DFT results

the aqueous cleavage of the Si-N bond of Si(NHSiH3)3-NH2 (a cluster model of silicon nitride) by HF with H3PO4 (3 further explicit waters, etchant at 1 mol/L, its parts already together, associative path) was studied in ωB97M-V/SMD//B3LYP-D4 (remark: this method missed its lab check; ωB97M-V's Si-N barriers are far below those from measured etch rates), where its Gibbs free energy barrier at 25 °C (largest rise from the reactants or any preceding minimum, including off-path minima) equals 67.8 kJ/mol and its log10 of the Eyring rate constant per bond (s⁻¹) at 25 °C and 1 M preassociated etchant equals 0.9. Within LC-ωPBE-D3(BJ)/SMD//B3LYP-D4, the aqueous cleavage of the Si-Cl bond of Si(SiH3)3-Cl (a cluster model of silicon after a halogen's etch) by HO2⁻ (keeping its O-O bond) (3 further explicit waters, etchant at 1 mol/L, associative path) (remark: this method missed its lab check; rough, as its top isn't a saddle) is found to have a maximum Gibbs energy rise from the reactants or any minimum to a later transition state at 25 °C of 40.5 kJ/mol and a log10 of the Eyring rate constant per bond (s⁻¹) at 25 °C and 1 M etchant of 5.7. the aqueous-phase reaction of H2O with the hydrogen-terminated Si10 cage that cleaves the SiH2-Si bond at an edge site representing the (100) surface (3 additional explicit water molecules, pure water, associative pathway, not the lowest one found) was studied in ωB97M-V/SMD//B3LYP-D4 (remark: this method missed its lab check; rough, as a constrained structure stands in for a saddle), where its maximum Gibbs energy rise from the reactants or any minimum to a later transition state at 25 °C equals 125.0 kJ/mol. the aqueous oxidation of the Si-H bond of Si-H on the dimer of a nine-atom cage cut from Si(100) and capped with H (a cluster model of silicon) by peracetic acid (3 extra explicit waters, c(etchant) = 1 mol/L, oxidation in one step) was studied in r2SCAN-D4/SMD//B3LYP-D4 (remark: this method missed its lab check; B3LYP-D4 and ωB97M-V disagree, so the saddle may be misplaced), where its maximum Gibbs energy rise from the reactants or any minimum to a later transition state at 25 °C equals 71.2 kJ/mol and its log10 of the Eyring rate constant per bond (s⁻¹) at 25 °C and 1 M etchant equals 0.3. the cleavage of the Si–H bond in Si(SiH3)2(OH)-H (Si cluster model) by aqueous HF2⁻ (1 M etchant, 3 more waters treated explicitly, associative channel) was studied in ωB97M-V/SMD//B3LYP-D4 (remark: this method missed its lab check), where its maximum Gibbs energy rise from the reactants or any minimum to a later transition state at 25 °C equals 50.7 kJ/mol, its log10 of the Eyring rate constant per bond (s⁻¹) at 25 °C and 1 M etchant equals 3.9 and its log10 of the dilute-limit bimolecular TST rate constant per bond in M⁻¹ s⁻¹ at 25 °C equals 3.9. Within ωB97M-V/C-PCM//B3LYP-D4, the aqueous oxidation of the Si-H bond of Si(SiH3)3-H (a cluster model of silicon) by H2O2 with F⁻ (3 further explicit waters, etchant at 1 mol/L, its parts already together, an alternative to the lowest path found, multistep oxidation) (remark: this method missed its lab check) is found to have a maximum Gibbs energy rise from the reactants or any minimum to a later transition state at 25 °C of 137.2 kJ/mol. the breaking of the silicon-silicon bond in SiH(OH)2-SiH3 (a molecular model of silicon) by the F⁻ ion in water (1 M etchant, 3 more waters treated explicitly, associative channel) was studied in r2SCAN-D4/SMD//B3LYP-D4 (remark: this method missed its lab check), where its maximum Gibbs energy rise from the reactants or any minimum to a later transition state at 25 °C equals 44.0 kJ/mol and its log10 of the Eyring rate constant per bond (s⁻¹) at 25 °C and 1 M etchant equals 5.1. Within r2SCAN-D4/SMD//B3LYP-D4, Si-O cleavage by aqueous HF/CH3COOH in a Si(OH)2F-OSiH3 cluster representing SiO2 (3 additional explicit water molecules, 1 M preassociated etchant, associative pathway) (remark: this method missed its lab check) is found to have a maximum Gibbs energy rise from the reactants or any minimum to a later transition state at 25 °C of 32.3 kJ/mol and a log10 of the Eyring rate constant per bond (s⁻¹) at 25 °C and 1 M preassociated etchant of 7.1. the aqueous cleavage of the Ge-O bond of Ge(OH)3-OSiH3 (a cluster model of SiGe's oxide) by HF2⁻ with NH4⁺ (3 additional explicit water molecules, 1 M preassociated etchant, associative pathway) was studied in PBE0-D3(BJ)/SMD//B3LYP-D4 (remark: this method missed its lab check; the vibrations don't confirm a saddle), where its maximum Gibbs energy rise from the reactants or any minimum to a later transition state at 25 °C equals 30.5 kJ/mol and its log10 of the Eyring rate constant per bond (s⁻¹) at 25 °C and 1 M preassociated etchant equals 7.5. Within PBE0-D3(BJ)/SMD//B3LYP-D4, the hydrolysis of Si(NH2)(OH)2-OSiH3 (a SiON cluster model) at the Si-O bond by liquid water (associative pathway in pure water, 3 extra explicit H2O) (remark: this method missed its lab check; probably overstates the barrier, as another protonated group would leave first) is found to have a maximum Gibbs energy rise from the reactants or any minimum to a later transition state at 25 °C of 65.5 kJ/mol and a log₁₀(k_TST/s⁻¹) per bond (pure H₂O, 25 °C) of 1.3. HF2⁻ attack on Si(SiH3)3–Cl (molecular model of silicon after a halogen etch) in water with rupture of the Si–Cl bond (3 additional explicit water molecules, 1 M etchant, direct pathway without adduct formation) was studied in DLPNO-CCSD(T)/CBS//B3LYP-D4 plus ωB97M-V/SMD solvation (remark: this method missed its lab check; rough, as its top isn't a saddle), where its Gibbs free energy barrier at 25 °C (largest rise from the reactants or any preceding minimum, including off-path minima) equals 63.7 kJ/mol and its log10 of the Eyring rate constant per bond (s⁻¹) at 25 °C and 1 M etchant equals 1.6. the aqueous cleavage of the Si-N bond of Si(OH)3-N(SiH3)2 (a cluster model of silicon nitride) by HF with H3PO4 (3 further explicit waters, etchant at 1 mol/L, its parts already together, associative path) was studied in PBE0-D3(BJ)/SMD//B3LYP-D4 (remark: this method missed its lab check; ωB97M-V's Si-N barriers are far below those from measured etch rates), where its maximum Gibbs energy rise from the reactants or any minimum to a later transition state at 25 °C equals 57.2 kJ/mol and its log10 of the Eyring rate constant per bond (s⁻¹) at 25 °C and 1 M preassociated etchant equals 2.8.